First-principles data

When Tl2PbVO4 in P21/m (temperature: 300) is calculated with Boltzmann equation in PET-OMat, on a structure that the potential relaxed and DFT didn't, the mean lattice thermal conductivity at 300 K by the Boltzmann equation in a learned potential is 0.82 W/(m K), the lattice thermal conductivity in its best direction at 300 K by the Boltzmann equation in a learned potential is 1.33 W/(m K), the lattice thermal conductivity in its worst direction at 300 K by the Boltzmann equation in a learned potential is 0.39 W/(m K), the ratio of the best direction's lattice thermal conductivity to the worst's at 300 K by the Boltzmann equation in a learned potential is 3.40, the mean lattice thermal conductivity with one isotope of each element at 300 K by the Boltzmann equation in a learned potential is 0.82 W/(m K) and the mean width of the phonons, as a share of their frequency, at 300 K by the Boltzmann equation in a learned potential is 7.43 %.

When CsInSe₂ in Pbca (temperature: 300) is calculated with Boltzmann equation in PET-MAD, on a structure that the potential relaxed and DFT didn't, the mean lattice thermal conductivity at 300 K by the Boltzmann equation in a learned potential is 0.37 W/(m K), the lattice thermal conductivity in its best direction at 300 K by the Boltzmann equation in a learned potential is 0.50 W/(m K), the lattice thermal conductivity in its worst direction at 300 K by the Boltzmann equation in a learned potential is 0.26 W/(m K), the ratio of the best direction's lattice thermal conductivity to the worst's at 300 K by the Boltzmann equation in a learned potential is 1.93, the mean lattice thermal conductivity with one isotope of each element at 300 K by the Boltzmann equation in a learned potential is 0.37 W/(m K) and the mean width of the phonons, as a share of their frequency, at 300 K by the Boltzmann equation in a learned potential is 5.15 %.

When BiInTeO₆ in Pna2₁ (temperature: 300) is calculated with Boltzmann equation in PET-MAD, on a structure that the potential relaxed and DFT didn't, the mean lattice thermal conductivity at 300 K by the Boltzmann equation in a learned potential is 2.91 W/(m K), the mean lattice thermal conductivity with one isotope of each element at 300 K by the Boltzmann equation in a learned potential is 2.92 W/(m K), the mean width of the phonons, as a share of their frequency, at 300 K by the Boltzmann equation in a learned potential is 2.00 %, the share of the lattice thermal conductivity that is tunnelling between modes at 300 K by the Boltzmann equation in a learned potential is 11.25 %, the share of the heat-carrying phonons' scattering that is by four-phonon collisions at 300 K by the Boltzmann equation in a learned potential is 4.8 % and the free path beyond which half of the heat is carried at 300 K by the Boltzmann equation in a learned potential is 39.0 nm.

We ran Boltzmann equation in PET-MAD, on a structure that the potential relaxed and DFT didn't on AuAlSn2As4 in I-4 (temperature: 300) and found that its mean lattice thermal conductivity at 300 K by the Boltzmann equation in a learned potential is 1.72 W/(m K), its lattice thermal conductivity in its best direction at 300 K by the Boltzmann equation in a learned potential is 1.87 W/(m K), its lattice thermal conductivity in its worst direction at 300 K by the Boltzmann equation in a learned potential is 1.42 W/(m K), its ratio of the best direction's lattice thermal conductivity to the worst's at 300 K by the Boltzmann equation in a learned potential is 1.32, its mean lattice thermal conductivity with one isotope of each element at 300 K by the Boltzmann equation in a learned potential is 1.73 W/(m K) and its mean width of the phonons, as a share of their frequency, at 300 K by the Boltzmann equation in a learned potential is 3.18 %.